Computed values

## bulk LaCl₃ crystal [P63/m], etch reaction LaCl3(s) + 3 HI(g) → LaI3(g) + 3 HCl(g)
r²SCAN+rVV10 results
overall reaction energy per atom removed: 3.56 eV

## reaction Ti(N(CH3)2)2Cl2* → Ti(N(CH3)2)Cl2* + N(CH3)2* on Si-terminated C54-TiSi2(111) precovered with 7.3 CH3 per nm², simulation cell of 1.36 nm² in the surface plane
RPBE//rev-vdW-DF2 results
remark: the layer has a lower arrangement that the search missed; the surface itself rearranges; counts from the reactant's rearranged layer; the top may be too high, as its layer is in a higher form than the reactant's; may include a further rebuilding of the surface; a lower path, on which other bonds change too, may exist; it binds differently on the clean surface
ΔΔE_TS (covered − clean, each vs. gas phase): 5.74 eV